Computed values

rev-vdW-DF2//r2SCAN+rVV10 predicts that ClF₃ adsorbed on a bare AlN(101̄0) slab (coverage 1.08 per nm², reacted: split into Cl (on N) and 3 × F (on Al), 3 Cl-F bonds opened) (remark: not checked against measurements) has a reactive adsorption energy from the gas (negative if exothermic) of -10.20 eV. r2SCAN ΔSCF gives the (Hᵢ–S_{O}) defect complex in α-quartz SiO₂ in P3₂21, no. 154 (charge -1, atom: O with 2 Si at 1.58 to 1.64 Å, 2.2 Å from the defect) (remark: such values missed their lab check) a core-level O 1s binding-energy shift (relative to the perfect crystal) of -1.81 eV, an initial-state part of the O 1s shift (relative to the perfect crystal) of -1.57 eV and a final-state (screening) part of the O 1s shift (relative to the perfect crystal) of -0.24 eV. r2SCAN predicts that an O atom (bonded to 1 In and 3 Zn; 3.23 Å from the defect) at an O vacancy (charge 0; the missing O was bonded to 1 In and 3 Zn; nearest metals Zn at 1.7 Å, Zn at 1.8 Å, Zn at 2.1 Å, In at 2.2 Å and Zn at 2.9 Å) in amorphous In-Zn oxide (In:Zn = 1:5) (remark: not checked against measurements; a learned potential made the glass; it may ionize in a larger cell; with the core hole its sign may differ) has an initial-state O 1s binding-energy shift (relative to its element's mean in the defect-free film) of 0.68 eV and an initial-state O 1s binding-energy shift (relative to the same atom without the defect) of 0.12 eV. r2SCAN+rVV10 gives a free-standing (101) film of 7 cation layers cut from polar orthorhombic (Pca21) HfO2 (polar axis c, bare) (remark: not checked against measurements; it may have no barrier to the lower form; only metastable) a mean bond length in cation layer 1 (counted from the polarization's positive face) of 2.061 Å, a mean bond length in cation layer 2 (counted from the polarization's positive face) of 2.119 Å, a mean bond length in cation layer 3 (counted from the polarization's positive face) of 2.124 Å, a mean bond length in cation layer 4 (counted from the polarization's positive face) of 2.118 Å, a mean bond length in cation layer 5 (counted from the polarization's positive face) of 2.127 Å and a mean bond length in cation layer 6 (counted from the polarization's positive face) of 2.101 Å. r2SCAN predicts that hexagonal Si₃N₄ in P6₃/m, no. 176 (structure type: β-Si₃N₄, biaxial loading, ε_xx = ε_yy > 0, σ_zz = 0, z ⊥ (0001)) has a volume change (at 12% biaxial strain) of 22.5 %, a volume change (at 12.8% biaxial strain) of 24.3 %, a volume change (at 14% biaxial strain) of 26.8 % and a volume change (at 16% biaxial strain) of 31.8 %. HSE06 gives a vacancy of Al in zinc-blende AlAs in F-43m (in its lowest form at each charge) (remark: the same atoms are lower as another defect; the spin is unsure; a charge isn't stable at this strain; not checked against measurements) a change in formation energy at -2% biaxial strain in the (001) plane in the most favourable orientation (charge +1, Fermi level at the valence band top) of 0 meV. r2SCAN+rVV10 predicts that polar orthorhombic (Pca21) Hf0.5Zr0.5O2 with C on 3.12% of the cation sites (stress-free, one quasi-random Zr16Hf15CO64 cell, single domain, axis 1 the long one and 3 along the polarization as counted from fluorite) (remark: not checked against measurements) has a piezoelectric constant e33 of -1.16 C/m², a piezoelectric constant e31 of -1.42 C/m², a piezoelectric constant e32 of -1.41 C/m², a piezoelectric constant e15 of -0.23 C/m² and a piezoelectric constant e24 of 0.55 C/m². PBEsol predicts that the band of the umbrella of CH3 bonded to Si (3 modes per cell) at the reacting site after the step Si-H* + SiMe3(NMe2) → Si-SiMe3* + HNMe2 on 4H-SiC(0001) with each surface Si atom singly terminated by hydrogen (supercell cross-section 1.0 nm²) (remark: not checked against measurements; the product may have lower forms; rough, from few k-points) has an infrared intensity (per cell, summed over both in-plane directions) of 18 km/mol. r2SCAN + T-matrix and Boltzmann transport predicts that Er on Zn's site in ZnInGaO4 in R3m (ordered model, charge +1, no free-carrier scattering, 1e20 defects/cm³, averaged over directions) (remark: this method missed its lab check on dopants that give free carriers; the defect's scattering is probably a little low; the real, disordered material conducts heat much less well; probably a little high, from the phonon mesh) has a reduction of the lattice thermal conductivity at 300 K of 26 % and an added thermal resistivity at 300 K of 15 m K/kW. r2SCAN predicts that F migration by the interstitial mechanism in RuSi in Pm-3m (at the highest saddle for diffusion in three dimensions, F next to 1 Si and 2 Ru) has a vibrational energy ħω of F in the fixed host (lower of two modes across the path) of 35 meV and a vibrational energy ħω of F in the fixed host (higher of two modes across the path) of 70 meV. transition-state theory on r2SCAN-D4//ωB97M-V predicts that the gas-phase reaction Mo(NtBu)2(Me-amd)2 + NH3 → Mo(NtBu)2(NH2)(Me-amd) + HMe-amd (Me-amd: N,N'-dimethylacetamidinato) (remark: not checked against measurements; the saddle lies below the separated products; the barrier from the reactants' complex may be much higher) has a log10 of the rate per molecule in s⁻¹ under 100 Pa of the co-reactant (200 °C) of -0.8, a log10 of the rate per molecule in s⁻¹ under 100 Pa of the co-reactant (300 °C) of -0.4 and a log10 of the rate per molecule in s⁻¹ under 100 Pa of the co-reactant (400 °C) of -0.2. r2SCAN-D4//PBE0-D3(BJ) predicts that the gas-phase reaction [Bi(OMe)3]2 → 2 Bi(OMe)3 (remark: not checked against measurements) has a dissociation enthalpy at 298 K of 81.9 kJ/mol. r2SCAN predicts that Si-substituted Pbca HfO₂ (antipolar orthorhombic), Si/(all cations) = 6.25% (-3% biaxial strain relative to the polar phase's (001) plane, lowest-energy orientation for this phase, one Hf₃₀Si₂O₆₄ SQS cell) (remark: not checked against measurements) has a calculated band gap (counting any defect levels) of 4.43 eV. HSE06 gives a Rhᵢ center in diamond cubic Si in Fd3̄m, no. 227 (lowest formation energy configuration for each q) (remark: it may have changed its form) a change in formation energy at -2% biaxial strain in the (001) plane in the most favourable orientation (charge -1, Fermi level at the valence band top) of -50 meV. rev-vdW-DF2 predicts that Ti(N(CH3)2)4 adsorbed on Al-terminated γ-TiAl(110) (remark: this method missed its lab check) has an adsorption energy (negative if bound) of -1.58 eV and a formation energy (against Ti(s), CH4(g), NH3(g) and H2(g)) of 4.22 eV. r2SCAN+rVV10 with HSE06 band edges + a hydrogenic model with r2SCAN's band mass gives a Ta_{W} center in 2H-WSe₂ (best-case growth conditions for incorporation, μ_Ta = -2.34 eV and μ_W = -1.37 eV with the elemental standard states as zero) (remark: not checked against measurements) a formation energy with Fermi level at valence band top (charge 0) of 0.27 eV. r2SCAN predicts that a Ga atom (with a share of the trapped electrons; neighbours O at 1.83, 1.92 and 2.01 Å; nearest metal Ga at 2.55 Å; 2.94 Å from the defect) at interstitial H (charge -1; as a hydroxyl; nearest metals Ga at 2.5 Å, Ga at 2.6 Å, Ga at 2.9 Å, Ga at 3.0 Å and Zn at 3.2 Å) in amorphous indium gallium zinc oxide with an atomic ratio of In:Ga:Zn = 1:2:1 (remark: a learned potential made the glass; metals trap two of the electrons, and in HSE06 such forms are almost never as stable as charge +1) has a gain of s electrons in the atom's sphere (relative to the same atom without the defect) of 0.12. HSE06 on r2SCAN geometries gives a Zn atom (bonded to 4 O at 1.91 to 2.03 Å) in amorphous Ga-Zn oxide (Ga:Zn = 1:5) (defect-free, quenched sample 1) (remark: such values missed their lab check; a learned potential made the glass) a quadrupole coupling C_Q of ⁶⁷Zn of 14.2 MHz. r2SCAN-D4//ωB97X-D3(BJ) predicts that the gas-phase ion-pair formation e⁻ + AlMe2(SMe) → AlMe2⁺ + SMe⁻ + e⁻ (remark: not checked against measurements) has a thermochemical threshold energy at 0 K of 8.34 eV. CCSD(T)//ωB97X-D3(BJ) gives the electron-induced cleavage of a free FeI(CO) molecule into neutral FeI, the CO⁺ fragment ion and 2 outgoing electrons (remark: not checked against measurements; a ground state's spin is unsure) a thermochemical threshold energy at 0 K of 15.70 eV. r2SCAN predicts that Cl at the Ta-terminated Cu(111)/B1-TaN(111) coincidence interface (one solute atom per 0.72 nm², with TaN strained -2.3% and -2.3% to fit a 13:9 surface-cell match at 13.9° rotation) (remark: this method missed its lab check; an idealized interface, with no sites tried inside the TaN; the partner has distorted; the conductor would break within itself first) has a Rice-Wang change in the work of separation per solute atom (negative if embrittling) (solute on the TaN fracture surface) of -5.04 eV and a change in the work of separation per area (solute on the TaN fracture surface) of -1.12 J/m². optB88-vdW//rev-vdW-DF2 predicts that CHCCH(ads) → CHC(ads) + CH(ads) on Cu(111) (remark: the same calculation in rev-vdW-DF2 missed its lab check) has an activation barrier from the adsorbed reactant of 1.82 eV. optB88-vdW//rev-vdW-DF2 predicts that the reaction CH3C(O)CHCCHC* → CH2C(O)CHCCHC* + H* on Ru(0001) (remark: not checked against measurements) has a reaction energy (each species adsorbed separately) of -0.23 eV. r2SCAN+rVV10 gives GaN in the wurtzite structure ((0001) film strained biaxially by +1%, single-domain switching through the nonpolar layered hexagonal structure) (remark: not checked against measurements) a switching barrier of 534.7 meV per formula unit.